First-principles data

Task: estimate the r2SCAN+rVV10 result for the reaction Cu(acac)2 → Cu(acac)* + acac* (dissociative adsorption) on clean Ir(111) (1.02 nm² slab cell) (remark: this method missed its lab check on barriers; a higher saddle may lie on the way; a lower path may exist; crowded by its periodic images; the saddle covers only a later part of the step).
Answer: activation energy from the adsorbed state 0.56 eV and overall reaction barrier, maximum energy rise from any state to a subsequent state 0.56 eV

Q: What does optB88-vdW//rev-vdW-DF2 give for the surface reaction SiCl2F2(a) → SiClF2(a) + Cl(a) on the Si termination of HfSi(210) (unit cell axes b < c < a) (remark: the same calculation in rev-vdW-DF2 missed its lab check; DFT didn't follow the whole path)?
A: The E_TS − E_IS, with the adsorbed reactant as initial state is 0.35 eV and the saddle-point energy with respect to the gaseous reactant is -0.28 eV.

Q: What does rev-vdW-DF2//r2SCAN+rVV10 give for adsorption of SiH2Cl2 on GaAs(100)-(2×2) with As–As dimers, each bonded to one H (associative (non-dissociative) adsorption at 0.78 nm⁻²) (remark: not checked against measurements)?
A: The adsorption energy, defined as E(adsorbate/surface) − E(surface) − E(free adsorbate) is -0.35 eV.

Task: estimate the DFT-HSE06 result for substitutional Pt on the Ga site in tetragonal AlGaSb2 (P-4m2) (alloy with an ordered atomic arrangement) (remark: spin-orbit coupling matters here, and is left out; less sure for a partly filled d or f shell; a lower state may be missing).
Answer: (0/-1) charge transition level above the VBM 0.47 eV and (0/-1) charge transition level below the CBM 0.62 eV

Task: estimate the DD-RSH-CAM result for substitutional Pt on the Al site in monoclinic Al3N4Y (Cm) (ordered-alloy cell, site 2a, N coordination number 4, mean interatomic distance to these N atoms 1.95 Å).
Answer: Pt–N nearest-neighbour bond length for charge -1 1.98 Å, Pt displacement from the ideal lattice site, charge state -1 0.61 Å, Pt–N nearest-neighbour bond length for charge -2 2.10 Å, Pt displacement from the ideal lattice site, charge state -2 0.69 Å, Pt–N nearest-neighbour bond length for charge -3 2.06 Å and Pt displacement from the ideal lattice site, charge state -3 0.87 Å

Q: What does DFT-PBEsol give for the band of the C-C stretch of CH3 bonded to C (2 modes per cell) at the reacting site after the step O-H* + AlEt3 → O-AlEt2* + C2H6 on hydroxylated monoclinic HfO2(-111), with 2.3 terminal OH and 2.3 bridging OH per nm² (1.3 nm² cell) (remark: such values missed their lab check in r2SCAN+rVV10; the product may have lower forms)?
A: The intensity-weighted mean harmonic frequency is 1008 cm⁻¹.

Q: What does DFT-PBEsol give for polar orthorhombic (Pca21) Hf0.5Zr0.5O2 with Sc on 6.25% of the cation sites and W on 3.12% of the cation sites (stress-free, single Zr15Hf14Sc2WO64 special quasirandom structure, collective polarization reversal through the nonpolar tetragonal intermediate) (remark: the same calculation in r2SCAN+rVV10 missed its lab check; real films switch at far lower fields)?
A: The ideal coercive field from the steepest point of the switching energy profile, forward is 15.0 MV/cm and the ideal coercive field from the steepest point of the switching energy profile, backward is 11.5 MV/cm.

Task: estimate the r2SCAN on r2SCAN+rVV10 geometries result for a surface Pt atom (bonded to 9 Pt, and to N of the adsorbate; 0.2 Å above the adsorbate-free surface's top heavy atom) beside intact adsorbed pyridine on clean Pt(111) (surface coverage 0.94 nm⁻²).
Answer: atoms-in-molecules (AIM) charge on Pt in the ground state 0.14 e and net Bader charge of the core-ionized platinum atom, core-hole charge included 0.17 e

Task: estimate the r2SCAN+rVV10 result for Zn_3 on the Ru(0001) surface with θ_H = 1 ML in fcc hollows (adsorbed without reacting with the surface) (remark: this method missed its lab check).
Answer: E_upright/heaped − E_flat 0.45 eV

Task: estimate the DFT-HSE06 result for C replacing Si near the interface between nitrided SiO2 and the 4H-SiC(11-20) substrate (6.8 Å into the 4H-SiC from interface 1, at a site bonded to 4 C, Fermi level at the VBM of 4H-SiC, against graphite and Si) (remark: one site in one model; not checked against measurements).
Answer: formation energy of the defect with charge q = 0 3.75 eV

Task: estimate the DD-r2SCAN result for substitutional Cr on the La site in A-lanthanum(III) oxide (N↑ − N↓ equivalent to 3 μB at q = 0 and 4 μB at q = -1) (remark: one vibration describes it poorly; from an extrapolated curve; such barriers missed their lab check, and real ones can be far lower).
Answer: classical barrier for electron capture at charge state 0 (configuration-coordinate diagram) 0.17 eV

Q: What does DFT-PBEsol give for the band of the Si-O stretch of OH bonded to Si (mixed with the bend of OH bonded to Si; motion of the slab's own bonds; 5 modes per cell) at the reacting site before the step O-H* + Si(nPr)Cl3 → O-SiCl3* + C3H8 on alpha-cristobalite SiO2 (101) surface carrying 4.9 × 10¹⁴ single silanols/cm² (lateral cell size 1.6 nm²) (remark: not checked against measurements; rough, from few k-points)?
A: The IR band intensity per simulation cell (sum over both field directions parallel to the surface) is 610 km/mol.

Task: estimate the TASK result for H interstitial near the a-Al2O3/β-Ga2O3(-201) interface (distance to interface 2 = 4.2 Å, in a-Al2O3, CN(O) = 1 at q = +1, CN(Al) = 2 at q = -1) (remark: one site in one model; shallow levels aren't counted).
Answer: stable charge across the gap of β-Ga2O3 1 e

Q: What does HSE06 on r2SCAN geometries give for a single interstitial Ni atom in a-AlN (total cell charge 0, mean over cells of the lowest-energy site) (remark: not checked against measurements; a learned potential made the glass)?
A: The solution energy with a gas-phase Ni atom as reference is -2.63 eV.

Q: What does TASK on r2SCAN geometries give for Si (Fd-3m) with Zn on 3.12% of the Si sites (1.5×10²¹ cm⁻³) (periodic array of neutral dopants, at the undoped r2SCAN lattice, no spin-orbit coupling) (remark: not checked against measurements)?
A: The E_VBM − E_F of the pure host at equal hole concentration with a homogeneous compensating background charge is 0.669 eV.

Task: estimate the HISS result for a pair made of substitutional Mg on the Si site and substitutional B on the C site in 4H-carborundum (P63mc) (on the quasi-cubic site of C and the quasi-cubic site of Si, net spin 1 μB at charge -2 and 0 μB at charge -3) (remark: the pair isn't bound at some charges; such values missed their lab check).
Answer: vertical photoionization energy for electron emission from charge state -3 0.60 eV and vertical emission energy for radiative hole capture at charge state -3 3.08 eV

Task: estimate the LDA on r2SCAN+rVV10 geometries result for a free-standing (010) slab of polar orthorhombic (Pca21) ZrO2 with 6 cation layers (polar along c, 2×1 lateral cell, bare faces, 1 Al for Zr with 1 H at interstitial sites per 54 Å², at the first subsurface cation layer) (remark: the same calculation in r2SCAN+rVV10 missed its lab check).
Answer: ΔE_seg vs. mid-slab site (< 0 if segregation is favored) -0.668 eV per Al

In experiments on TiN (Fm-3m), the work function is 3.74 eV (approximate value).
Q: What does DFT-PBEsol give for the (223) surface of TiN (Fm-3m) (unreconstructed, vicinal to Ti-ended (111), lowest-energy edge termination in PBEsol at midway chemical potentials, whose least coordinated atom is N with 3 neighbours, with 1.3 more N atoms per period than the crystal and its terraces would have) (remark: not checked against measurements)?
A: The workfunction is 4.35 eV.

Task: estimate the PBEsol on HSE06 geometries result for a pair made of H in an interstitial position and substitutional Ti on the Ga site in beta-gallia (charge +1, spin 1/2, on the Ga site with 6 O at a mean 2.00 Å, about C1 symmetry, nucleus: Ga with 4 O at 1.83 to 1.87 Å, 3.42 Å from the atom with the most spin) (remark: the isotropic part lacks core polarization).
Answer: A_iso(⁶⁹Ga) 21.7 MHz and axial hyperfine coupling constant b of ⁶⁹Ga (with A∥ = a + 2b) 0.68 MHz

Q: What does harmonic transition-state theory on optB88-vdW//rev-vdW-DF2 give for SiH3CH3* → SiH2CH3* + H* on the Si-terminated tetragonal MoSi2(112) surface with 4.0 PF3/nm² preadsorbed (simulation cell of 1.24 nm² in the surface plane) (remark: the same calculation in rev-vdW-DF2 missed its lab check on clean surfaces' barriers; the layer has a lower arrangement that the search missed; the surface itself rearranges; counts from the reactant's rearranged layer; the top may be too high, as its layer is in a higher form than the reactant's; the search may have missed a lower arrangement of the layer; only an estimate, as no saddle converged)?
A: The log10(reaction probability per collision from the gas) at 300 °C, site blocking by the layer ignored is -7.4.

Task: estimate the optB88-vdW//rev-vdW-DF2 result for the surface reaction CH3CH(CH3)OH_ads → CH3CH(CH2)OH_ads + H_ads on Mo(110) with 10.7 × 10¹⁴ cm⁻² of preadsorbed O (simulation cell of 1.12 nm² in the surface plane) (remark: the same calculation in rev-vdW-DF2 missed its lab check on clean surfaces' barriers; the layer has a lower arrangement that the search missed; the barrier may be too high, as the path starts above the reactants' lowest state).
Answer: E_TS − E_IS, with the adsorbed reactant as initial state 1.53 eV and difference in gas-referenced transition-state energy between the covered and clean surfaces (covered − clean) 0.38 eV

Q: What does r2SCAN+rVV10 give for the reaction Si-O + H2S → Si-SH + H-O of one molecule with one Si-O bond in amorphous carbon-doped silicon oxide (SiCOH) with a methyl/Si molar ratio of unity (represented by Si22C22O33H66) (attack on Si bonded to 3 O and 1 C, cleaving one 1.63 Å bond to O that bridges 2 Si at 132°, site chosen for low TS energy) (remark: the glass is a bond-switching model; rough, as the saddle's unstable mode wasn't resolved)?
A: The zero-point energy (ZPE) contribution to the transition state energy, referenced to the isolated molecule and the empty glass is 0.12 eV.

Q: What does LAK on r2SCAN geometries give for an In atom (bonded to 6 O at 2.09 to 2.43 Å) in amorphous indium gallium oxide with an atomic In:Ga ratio of 3:1 (defect-free quenched configuration #7) (remark: such values missed their lab check, which had only other elements; a learned potential made the glass)?
A: The ¹¹⁵In quadrupolar coupling constant C_Q is -229 MHz.

Q: What does r2SCAN+rVV10 on rescaled rev-vdW-DF2 geometries give for B_ad on ZrSi2(021) (Si termination) (c shortest, b longest, 1.6 B atoms per nm², ground-state site) (remark: the same calculation in rev-vdW-DF2 missed its lab check on pure metals)?
A: The B chemisorption energy (gas ref. BH3 − 3/2 H2, exothermic negative) is -0.75 eV.